Simulation summary

At the r²SCAN level, tetragonal Hf3Fe2Pd in P4/mmm shows an average Bader volume of Hf of 14.3 Å^3, an average Bader volume of Fe of 17.5 Å^3 and an average Bader volume of Pd of 21.3 Å^3. At the r²SCAN level, tetragonal ordered IrGa0.8Al0.2 in P4/mmm shows a reflectance (λ = 450 nm) of 43 %, a reflectance (λ = 550 nm) of 47 %, a reflectance (λ = 633 nm) of 49 % and a reflectance (λ = 650 nm) of 50 %.